According to DFT-HSE06, ZrGe in Cmcm (-1.5% biaxial strain in the (001) plane) has a lowest zone-center optical phonon frequency (negative if imaginary) of 109.3 cm-1.

At the MACE-MPA-0 (machine-learned potential) level, As2O2Te in #139 shows a lowest zone-center optical phonon frequency (negative if imaginary) of -176.7 cm-1.

At the DFT-PBEsol level, W3TiV2C6 in #156 shows a lowest zone-center optical phonon frequency (negative if imaginary) of 49.27 cm-1.

According to DFT-PBEsol, CaScNi2Al4 in #38 has a lowest zone-center optical phonon frequency (negative if imaginary) of 145.5 cm-1, a λ of 0.310 and an electron mean free path at 300 K of 6.749 nm.

According to DFT-PBEsol, KMg4Bi3 in R-3m has a lowest zone-center optical phonon frequency (negative if imaginary) of 36.42 cm-1.

According to DFT (LDA), Cu2HgPbTe4 in #121 has a lowest zone-center optical phonon frequency (negative if imaginary) of 38.57 cm-1.

At the PET-OMAD-S (machine-learned potential) level, HfV3C4 in Pm-3m shows a lowest zone-center optical phonon frequency (negative if imaginary) of 155.7 cm-1.

According to DFT-PBEsol, Mg3CdCu2 in #123 has a lowest zone-center optical phonon frequency (negative if imaginary) of 79.76 cm-1, a basal-plane ρ_e-ph at 300 K of 4.740 μΩ·cm, a phonon contribution to the c-axis resistivity at 300 K of 5.038 μΩ·cm, a λ of 0.289 and an electron mean free path at 300 K of 19.83 nm.

At the DFT-PBEsol level, Pt5Au in #123 (at 5 GPa) shows a lowest zone-center optical phonon frequency (negative if imaginary) of 51.49 cm-1.

At the DFT-PBEsol level, CdN6 in #5 shows a lowest zone-center optical phonon frequency (negative if imaginary) of 50.50 cm-1, a mean high-frequency relative permittivity of 3.469 and a long-wavelength refractive index n_∞ averaged over polarisation directions of 1.863.

According to MACE-MPA-0 (machine-learned potential), HfSn2 in #63 (-2.25% biaxial strain in the (001) plane) has a lowest zone-center optical phonon frequency (negative if imaginary) of 62.36 cm-1.

According to DFT-PBEsol, NbRh in #10 (at 12 GPa) has a lowest zone-center optical phonon frequency (negative if imaginary) of 92.94 cm-1.